{"formula": "SrF₂ (111)/ThSiO₄ (100) heterojunction", "xc": "r2SCAN+rVV10 with HSE06 band edges", "valence band lineup (SrF₂ measured from ThSiO₄) [eV]": -1.27, "conduction band lineup (SrF₂ measured from ThSiO₄) [eV]": 0.997}
{"formula": "F-43m AlP(110) on R-3 ZnSnF6(01-12)", "xc": "r2SCAN+rVV10", "work of interfacial separation [J/m^2]": 1.05, "d_min (film–substrate) [Å]": 1.79, "interface dipole [eV]": -1.42}